Simulation summary

Q: What does DFT (LDA) give for monoclinic C12H12S4 (P2_1/c) (external pressure of 1 GPa)?
A: The computed Eg^dir is 1.234 eV.

Q: What does DFT-HSE06 give for Mg2Pb2SbPAs2 (P1)?
A: The computed Eg^dir is 0.377 eV.

Task: estimate the PBE0-1/3 result for rhombohedral magnesium mercury sulfide (MgHg3S4) (R3m).
Answer: computed Eg^dir 2.154 eV

Q: What does DFT-HSE06 give for monoclinic CsHTe (P2_1/m) (external pressure of 0.5 GPa)?
A: The computed Eg^dir is 2.816 eV.

Task: estimate the N12-SX result for monoclinic C4H4N8O2 (P2_1/c) (external pressure of 1.5 GPa).
Answer: computed Eg^dir 3.408 eV

Task: estimate the DFT-HSE06 result for YGeNO2 (I212121).
Answer: computed Eg^dir 2.513 eV

Task: estimate the r2SCANh result for Al8PAs5Sb2 (R3m) (+1% biaxial strain in the (11-20) plane).
Answer: computed Eg^dir 1.515 eV

Q: What does r2SCANh give for tetragonal yttrium scandium indium nitride (YScIn2N4) (I-4m2) (at the lattice parameters of YScGa2N4)?
A: The computed Eg^dir is 3.170 eV and the median of the energy distribution of optical transitions is 7.211 eV.

Q: What does DFT-HSE06 give for trigonal GeSb4S7 (P-3m1) ((0001) biaxial strain, ε = -0.75%)?
A: The computed Eg^dir is 0.779 eV and the orientationally averaged effective hole mass (harmonic average) is 0.481 m0.

Task: estimate the HSE06+D3 result for monoclinic In2AlTeSe2 (Cm) ((001) biaxial strain, ε = -3%).
Answer: computed Eg^dir 2.162 eV, energy relative to the unstrained structure 15.55 meV/atom and average in-plane normal stress (+ tensile, − compressive) -2.848 GPa

Q: What does DFT-HSE06 give for Ca2MgMoO6 (C2/m)?
A: The computed Eg^dir is 3.745 eV and the median of the energy distribution of optical transitions is 8.918 eV.

Task: estimate the DFT-PBEsol result for Cs2AgBiCl6 double perovskite (Fm-3m) (-1.5% biaxial strain in the (001) plane).
Answer: computed Eg^dir 2.604 eV

Q: What does DFT-r2SCAN give for rhombohedral silver gold gallium oxide (AgAu3Ga4O8) (R-3m)?
A: The computed Eg^dir is 0.500 eV.

Q: What does DFT-r2SCAN give for orthorhombic Ag2SiSe2S (Cmc2_1)?
A: The computed Eg^dir is 1.672 eV.

Task: estimate the evGW0@r2SCAN result for beta-quartz GeO2.
Answer: computed Eg^dir 7.003 eV
Experiment gives GeO2 (rutile, P42/mnm) a band gap of 4.68 eV.

Q: What does DFT-PBEsol give for B2PAs (R3m) (+2.4% biaxial strain in the (10-10) plane)?
A: The computed Eg^dir is 2.465 eV.

Q: What does DFT-HSE06 give for hexagonal yttrium copper tin selenide (Y3CuSnSe7) (P6_3)?
A: The computed Eg^dir is 2.003 eV.

Q: What does TASK give for triclinic C12H10N2Te2 (P1)?
A: The computed Eg^dir is 2.342 eV.

Q: What does DFT-HSE06 give for half-Heusler TiPtGe (F-43m)?
A: The computed Eg^dir is 2.575 eV and the orientationally averaged effective hole mass (harmonic average) is 0.583 m0.

Task: estimate the r2SCAN+D3(BJ) result for monoclinic As4Te5 (P2_1/m) (external pressure of 1 GPa).
Answer: computed Eg^dir 0.874 eV

Q: What does GW (G0W0 from PBE) give for rock-salt NaCl (Fm-3m) (+2.25% biaxial strain in the (110) plane, other dimensions held)?
A: The computed Eg^dir is 7.821 eV.
In the lab, unstrained NaCl (Fm-3m) shows a band gap of 9.0 eV (approximate value).

Q: What does DFT-PBEsol give for Ag2CO3 (P21/m)?
A: The computed Eg^dir is 1.176 eV.

Q: What does r2SCAN+D3(BJ) give for orthorhombic C7F9N (Fdd2)?
A: The computed Eg^dir is 4.866 eV.

Task: estimate the DFT-HSE06 result for monoclinic cesium mercury tin sulfide (Cs2HgSnS4) (C2).
Answer: computed Eg^dir 2.883 eV and orientationally averaged effective hole mass (harmonic average) 2.344 m0